Simulation summary

We ran rev-vdW-DF2 on r²SCAN+rVV10 geometries on the reaction Si-O + H2S → Si-SH + H-O of one molecule with one Si-O bond in phosphosilicate glass (P/Si molar ratio 0.125, simulated as Si₃₂P₄O₇₄) (scission of a representative 1.62 Å bond, with 4 O around the attacked silicon and 2 Si subtending 141° at the leaving oxygen) (remark: not checked against measurements; the glass is a bond-switching model) and found that its energy of the pre-reaction complex relative to the gas-phase molecule and the bare glass is 0.60 eV.

We ran r²SCAN+rVV10 on the reaction Al-O + H2 → Al-H + H-O of one molecule with one Al-O bond in LaAlO₃ with an amorphous structure (one scissile bond (1.78 Å, chosen for a low TS), attacked Al center bound to 4 O, leaving-group O to 3 Al and 1 La at 91°, 92° and 175° to the scissile bond) (remark: not checked against measurements; a learned potential made the glass; the search is unsure in glasses with a metal) and found that its energy of the pre-reaction complex relative to the gas-phase molecule and the bare glass is -0.02 eV.

We ran PBE0-D3(BJ) on r²SCAN+rVV10 geometries on the reaction Se-Se + CH3OH → Se-OCH3 + H-Se of one molecule with one Se-Se bond in amorphous GeSe2 (at one 2.34 Å bond picked as typical, with the attacked Se bonded to 1 Se and 1 Ge, and the leaving Se to 1 Se and 1 Ge at an angle of 98° to the bond) (remark: not checked against measurements; a learned potential made the glass; counted from a lower form of the glass) and found that its energy of the pre-reaction complex relative to the gas-phase molecule and the bare glass is -0.55 eV.

We ran r²SCAN on r²SCAN+rVV10 geometries on the reaction S-S + H2 → S-H + H-S of one molecule with one S-S bond in GeS₂ with an amorphous structure (at one 2.06 Å bond picked for a low transition state, for a low product and as typical, with the attacked S bonded to 1 S and 1 Ge, and the leaving S to 1 S and 1 Ge at an angle of 101° to the bond) (remark: not checked against measurements; a learned potential made the glass) and found that its energy of the pre-reaction complex relative to the gas-phase molecule and the bare glass is -0.01 eV.

When the reaction Si-CH3 + HBr → Si-Br + CH4 of one molecule with one Si-CH3 bond in non-crystalline SiC hydrogenated to 42 at.% H (cell formula Si₄₀C₄₄H₆₀) (for cleavage of one typical Si–C bond of length 1.86 Å, Si center bound to 4 C, departing C bound to 3 H and 1 Si, angles at C of 107°, 113° and 114° to the bond) is calculated with PBE0-D3(BJ) on r²SCAN+rVV10 geometries (remark: not checked against measurements; the glass is a bond-switching model), the energy of the pre-reaction complex relative to the gas-phase molecule and the bare glass is -0.04 eV.

We ran rev-vdW-DF2 on r²SCAN+rVV10 geometries on the reaction Si-O + HCl → Si-Cl + H-O of one molecule with one Si-O bond in a-SiO₂ with a low mass density (one scissile bond of 1.62 Å selected for a low-lying transition state, with 4 O around the target Si and 2 Si around the leaving O, whose other bond is at 123° to it) (remark: not checked against measurements; the glass is a bond-switching model) and found that its energy of the pre-reaction complex relative to the gas-phase molecule and the bare glass is -0.33 eV.

We ran r²SCAN+rVV10 on the reaction B-N + HCl → B-Cl + H-N of one molecule with one B-N bond in sp²-bonded amorphous phase of BN (scission of a representative 1.44 Å bond, with 3 N around the attacked boron and 3 B around the leaving nitrogen, whose other bonds lie 110° and 119° from it) (remark: not checked against measurements; the glass is a bond-switching model) and found that its energy of the pre-reaction complex relative to the gas-phase molecule and the bare glass is 0.28 eV.

We ran r²SCAN+rVV10 on the reaction P-O + H2S → P-SH + H-O of one molecule with one P-O bond in borophosphosilicate glass with three B and two P to 14 Si (modelled as Si28B6P4O75) (at one 1.56 Å bond picked as typical, with the attacked P bonded to 4 O, and the leaving O to 1 P and 1 Si at an angle of 134° to the bond) (remark: not checked against measurements; the glass is a bond-switching model) and found that its energy of the pre-reaction complex relative to the gas-phase molecule and the bare glass is 0.52 eV.

When the reaction Al-O + H2 → Al-H + H-O of one molecule with one Al-O bond in HfAl₂O₅ with an amorphous structure (one scissile bond of 1.66 Å selected for a low-lying transition state, with 4 O around the target Al and 2 Al around the leaving O, whose other bond is at 139° to it) is calculated with r²SCAN+rVV10 (remark: not checked against measurements; a learned potential made the glass; other bonds change too; the search is unsure in glasses with a metal), the energy of the pre-reaction complex relative to the gas-phase molecule and the bare glass is 0.52 eV.

When the reaction Si-F + H2S → Si-SH + HF of one molecule with one Si-F bond in fluorosilicate glass (SiOF) with 7% F (modelled as Si36F8O68) (at one 1.58 Å bond picked as typical, with the attacked Si bonded to F at 1.58, O at 1.61, O at 1.61 and O at 1.61 Å, and the leaving F to 1 Si) is calculated with r²SCAN+rVV10 (remark: not checked against measurements; the glass is a bond-switching model), the energy of the pre-reaction complex relative to the gas-phase molecule and the bare glass is 0.73 eV.

We ran r²SCAN on r²SCAN+rVV10 geometries on the reaction Al-O + H2 → Al-H + H-O of one molecule with one Al-O bond in Al₂SiO₅ with an amorphous structure (for cleavage of one 1.92 Å bond selected for a low transition-state energy, where the attacked Al has 5 O neighbors and the departing O has 3 Al neighbors, with angles of 124° and 127° to the bond at that O) (remark: not checked against measurements; a learned potential made the glass; the search is unsure in glasses with a metal) and found that its energy of the pre-reaction complex relative to the gas-phase molecule and the bare glass is -0.09 eV.

We ran r²SCAN+rVV10 on the reaction Ge-Se + NH3 → Ge-NH2 + H-Se of one molecule with one Ge-Se bond in GeSe with an amorphous structure (one bond chosen for product stability, 2.51 Å long, coordination 3 Se at the attacked Ge and 2 Ge at the leaving Se, angle at that Se 101°) (remark: not checked against measurements; a learned potential made the glass) and found that its energy of the pre-reaction complex relative to the gas-phase molecule and the bare glass is 0.15 eV.